## hydrogenated amorphous silicon (a-Si:H) containing 10% hydrogen (H12Si108 supercell), reaction Si-H + HF → Si-F + H2 of one molecule with one Si-H bond, at one 1.5 Å bond picked for a low product, with the attacked Si bonded to 1 H and 3 Si, and the leaving H to 1 Si
r2SCAN on r2SCAN+rVV10 geometries results
remark: the same calculation in r2SCAN+rVV10 missed its lab check on reaction energies; a learned potential made the glass; some cells of the glass have a lower form
reaction energy ΔE (from the isolated molecule and bare glass, byproduct released as gas, negative if favorable): -1.12 eV

## TiN(100) surface without adsorbates, reaction SiMe3Cl → SiMe3* + Cl* (dissociative adsorption), 1.16 nm² cell
RPBE//r2SCAN+rVV10 results
remark: not checked against measurements
reaction energy relative to the separated reactants: 0.45 eV
best-site reaction energy, separated reactants to product (best of the sites found): 0.35 eV

## hydroxylated m-ZrO2(-111) with 4.5 × 10¹⁴ bridging OH/cm², reaction O-H* + MoO2Cl2 → O-MoO2Cl* + HCl at a full inhibitor layer of butanal (bound by butanal + H* → C4H9O*; 3.0 per nm²), 1.33 nm² cell
HSE06-D3(BJ)//r2SCAN+rVV10 results
remark: not checked against measurements; other bonds change too
ΔEr for non-interacting reactants going to non-interacting products: -0.99 eV

## breakdown of Mo(CH2CHCH2)(CO) already adsorbed on molybdenum (321) into Mo(CH2CHCH2)* and CO*
r2SCAN+rVV10//rev-vdW-DF2 results
remark: this method puts whole depositions too far uphill
energy of reaction with all species adsorbed separately: 0.47 eV

## reaction CH2CHCHCH2O* + O* → CH2CHCCH2O* + OH* on the Ru(10-15) surface
r2SCAN+rVV10//rev-vdW-DF2 results
remark: not checked against measurements
energy of reaction with all species adsorbed separately: 0.26 eV

## methylated amorphous SiO2 with 2.8 Si-CH3/nm² and 1.4 OH/nm² (model of SiOCH), reaction HCOOH → O2CH* + H* (by O-H scission, opening one of the surface's Si-O bonds), 1.45 nm² cell
ωB97M-V//r2SCAN+rVV10 results
remark: not checked against measurements; one patch of a glass that a learned potential made; the slab may have a lower form
energy of the adsorbed products relative to the separated reactants: 0.28 eV

## dissociation of adsorbed CH3C(CH2)NH into adsorbed CH3C(CH2)N and H on the Ni/Si-terminated NiSi(111) surface
RPBE//rev-vdW-DF2 results
remark: not checked against measurements
energy of reaction with all species adsorbed separately: -0.06 eV

## H/Ge(100)-(2×1) at one H per dimer atom, reaction Ge-H* + SiH3Cl → Ge-SiH2Cl* + H2, 1.28 nm² cell
rev-vdW-DF2//r2SCAN+rVV10 results
remark: not checked against measurements
energy of the adsorbed products relative to the separated reactants: -0.45 eV
ΔEr for non-interacting reactants going to non-interacting products: -0.40 eV
desorption energy E_des of the gas-phase product: 0.04 eV

## breakdown of Ir(CO)2 already adsorbed on iridium (211) into Ir(CO)* and CO*
r2SCAN+rVV10//rev-vdW-DF2 results
remark: this method puts whole depositions too far uphill
energy of reaction with all species adsorbed separately: -0.41 eV

## bare copper(111), reaction HfCl4 → HfCl3* + Cl* at a full inhibitor layer of pyrrole (bound by pyrrole → C4H4N* + ½ H2; 4.0 per nm²), 1.48 nm² cell
optB88-vdW//r2SCAN+rVV10 results
remark: not checked against measurements; the inhibitors move aside, over an unknown barrier
energy of the adsorbed products relative to the separated reactants: -0.95 eV

## reaction cyclo[CH2CH2CH2CHCH]* → cyclo[CH2CH2CHCHCH]* + H* on Al-terminated γ-TiAl(110)
optB88-vdW//rev-vdW-DF2 results
remark: not checked against measurements
energy of reaction with all species adsorbed separately: -0.05 eV

## porous organosilicate glass (SiCOH) with two methyl groups to three Si (modelled as Si27C18O45H54), reaction Si-CH3 + HF → Si-F + CH4 of one molecule with one Si-CH3 bond, lowest found in a search over such bonds
r2SCAN+rVV10 results
remark: this method missed its lab check on reaction energies; the glass is a bond-switching model
reaction energy ΔE (from the isolated molecule and bare glass, byproduct released as gas, negative if favorable): -1.70 eV

## *W((CH3)3CN)2 → *W((CH3)3CN) + *(CH3)3CN over W(110)
optB88-vdW//rev-vdW-DF2 results
remark: this method puts whole depositions too far uphill; a bond is so stretched that an adsorbate may be little more than its pieces; a ligand is bound by another atom than usual
energy of reaction with all species adsorbed separately: -0.46 eV

## loss of one H atom from adsorbed Si2H6 to the surface, forming SiH3SiH2* and H*, on Si-terminated TaSi2(10-12)
optB88-vdW//rev-vdW-DF2 results
remark: not checked against measurements; an adsorbate has partly split
energy of reaction with all species adsorbed separately: -0.29 eV

## a-Si3N4 with an areal density of 4.3 per nm² for NH2 and 4.3 per nm² for NH, reaction C5H7O2* + H2O → Hacac + OH* at a full inhibitor layer of acetylacetone (enol) (bound by Hacac + NH2* → C5H7O2* + NH3; 3.4 per nm²), 1.16 nm² cell
r2SCAN+rVV10 results
remark: this method missed its lab check on layers' densities and losses; its edge-sharing tetrahedra may be unusually reactive; one patch of a glass that a learned potential made; the slab has a lower form
energy of the adsorbed products relative to the separated reactants: -0.86 eV
ΔEr for non-interacting reactants going to non-interacting products: -0.23 eV
desorption energy E_des of the gas-phase product: 0.63 eV

## the reaction RhF6* → RhF5* + F* on Si-terminated MnP-type RhSi(011) (axes b < a < c)
optB88-vdW//rev-vdW-DF2 results
remark: this method puts whole depositions too far uphill
energy of reaction with all species adsorbed separately: -2.75 eV

## scission of chemisorbed SiH2F2 into adsorbed SiHF2 and adsorbed H on CsCl-type RuSi(110) with Ru/Si termination
r2SCAN+rVV10//rev-vdW-DF2 results
remark: not checked against measurements
energy of reaction with all species adsorbed separately: 0.09 eV

## reaction CHCHC(CHC)CHC* + O* → CCHC(CHC)CHC* + OH* on the Co(0001) surface
r2SCAN+rVV10//rev-vdW-DF2 results
remark: not checked against measurements; its magnetic state may differ from rev-vdW-DF2's
energy of reaction with all species adsorbed separately: 0.32 eV

## surface reaction cyclo[CH2CH2CH2CH2CH](ads) → cyclo[CH2CH2CH2CHCH](ads) + H(ads) on Ti5Si3(0001) with mixed Si/Ti termination
rev-vdW-DF2 results
remark: not checked against measurements; the program warned about an electronic state
energy of reaction with all species adsorbed separately: -0.69 eV

## GeS2 (amorphous), reaction Ge-S + H2O → Ge-OH + H-S of one molecule with one Ge-S bond, at one 2.23 Å bond picked as typical, with the attacked Ge bonded to 4 S, and the leaving S to 2 Ge at an angle of 109° to the bond
rev-vdW-DF2 on r2SCAN+rVV10 geometries results
remark: the same calculation in r2SCAN+rVV10 missed its lab check on reaction energies; a learned potential made the glass
ΔEr with respect to the isolated gas molecule and the empty glass host (exothermic if < 0): 0.41 eV

## α-AlF3(01-12) with one added AlF3 unit, ligand transfer F* + Sn(acac)2 → acac* + SnF(acac), which hands acac to the added Al atom (originally bonded to 5 F), 1.92 nm² cell
ωB97M-V//r2SCAN+rVV10 results
remark: not checked against measurements; the product has a lower form
energy change of reaction, separated reactants to products after desorption: -0.50 eV
desorption energy of the product molecule: 1.65 eV

## loss of one Cl atom from adsorbed MoCl5 to the surface, forming MoCl4* and Cl*, on Si-terminated Mo5Si3(110)
optB88-vdW//rev-vdW-DF2 results
remark: this method puts whole depositions too far uphill; a bond is so stretched that an adsorbate may be little more than its pieces
energy of reaction with all species adsorbed separately: -1.16 eV

## amorphous TiO2 with 4.1 OH per nm², reaction O-H* + MoO2Cl2 → O-MoO2Cl* + HCl at a full inhibitor layer of butanethiol (bound by BuSH + OH* → C4H9S* + H2O; 2.7 per nm²), 1.46 nm² cell
ωB97M-V//r2SCAN+rVV10 results
remark: not checked against measurements; one patch of a glass that a learned potential made; other bonds change too; the separated products may be too high
ΔEr for non-interacting reactants going to non-interacting products: -0.36 eV

## reaction Ti(N(CH3)2)4* → Ti(N(CH3)2)3* + N(CH3)2* on Si-terminated C54-TiSi2(111) precovered with 8.8 Si per nm², 1.82 nm² cell
r2SCAN+rVV10//rev-vdW-DF2 results
remark: this method puts whole depositions too far uphill; the surface itself rearranges; the search may have missed a lower arrangement of the layer
energy of reaction with all species adsorbed separately: -0.79 eV